First-principles data

r2SCAN run on As2 Fe1 Mo1 in Pmc2_1, #26 finished: E_f = -0.15 eV/atom
r2SCAN+rVV10 run on La4 P1 Rh1 S2 in P2/m, #10 finished: E_f = -1.82 eV/atom
r2SCAN run on Zn2P2S7 in C2 finished: E_f = -0.50 eV/atom
r2SCAN+rVV10 run on Rb5SrNbP4 in Cc finished: E_f = -0.73 eV/atom
r2SCAN run on CaLa2Al9 in R-3m finished: E_f = -0.35 eV/atom
r2SCAN run on B2 Cr1 Fe1 in Pmc2_1, #26 finished: E_f = -0.34 eV/atom
r2SCAN run on CaCu2Si in R-3m finished: E_f = -0.33 eV/atom
r2SCAN run on Cu1 Nb1 Pd6 in P4/mmm, #123 finished: E_f = -0.30 eV/atom
r2SCAN run on B1 Cd1 F5 in C2/c, #15 finished: E_f = -2.80 eV/atom
r2SCAN run on O6 Ru1 Sn1 Sr2 in Fm-3m, #225 finished: E_f = -2.19 eV/atom
r2SCAN run on Ca3Mg7Rh4 in C2/m finished: E_f = -0.35 eV/atom
r2SCAN+U run on SmMnTeO6 in Cc finished: E_f = -2.26 eV/atom
r2SCAN+rVV10 run on Ba2 Pt4 Sb3 Sr1 in P-4m2, #115 finished: E_f = -0.90 eV/atom
r2SCAN run on Cd3 Pb3 Th2 in Pmmm, #47 finished: E_f = -0.30 eV/atom
r2SCAN run on RuRh5B4 in C2/m finished: E_f = -0.33 eV/atom
r2SCAN run on CuScSn2S5 in Cmc21 finished: E_f = -0.87 eV/atom
r2SCAN+rVV10 run on RbAg2NbCl8 in P-1 finished: E_f = -1.35 eV/atom
r2SCAN run on Ca1 Rh1 Sn1 in P4/nmm, #129 finished: E_f = -0.73 eV/atom
r2SCAN run on Ag2 Au1 Ba6 Pd1 in P2_1/c, #14 finished: E_f = -0.38 eV/atom
r2SCAN+rVV10 run on Ag1 Cs2 K1 O2 in Pnnm, #58 finished: E_f = -1.05 eV/atom
r2SCAN run on Ag4 Au1 Zn1 in Amm2, #38 finished: E_f = -0.03 eV/atom
r2SCAN run on Cu2 La3 Ni2 Si4 in Immm, #71 finished: E_f = -0.72 eV/atom
r2SCAN run on Ca3MgGa in Cmcm finished: E_f = -0.23 eV/atom
r2SCAN+rVV10 run on Mg1 Sn2 Te3 in Fddd, #70 finished: E_f = -0.49 eV/atom
r2SCAN+rVV10 run on Ac1 Bi2 Na3 Se6 in C2/m, #12 finished: E_f = -1.24 eV/atom
r2SCAN+rVV10 run on Ac2 Na3 Nd1 Te6 in C2/m, #12 finished: E_f = -1.62 eV/atom
r2SCAN run on Au2 Cr1 Pd9 in P4/mmm, #123 finished: E_f = -0.09 eV/atom
r2SCAN run on Ba1 S2 Se1 Ti1 in P4/mmm, #123 finished: E_f = -1.81 eV/atom
r2SCAN+rVV10 run on MgSiF6·6H2O in P2_1/c, #14 finished: E_f = -1.87 eV/atom; vs measured: formation enthalpy = -4579 kJ/mol for MgSiF6(H2O)6 (monoclinic)
r2SCAN+rVV10 run on Sm(IO3)3·2H2O in P-1, #2 finished: E_f = -1.11 eV/atom
r2SCAN run on Au1 C2 Sc4 Si1 in P-6m2, #187 finished: E_f = -0.67 eV/atom
r2SCAN run on YSc4As5 in Immm finished: E_f = -1.62 eV/atom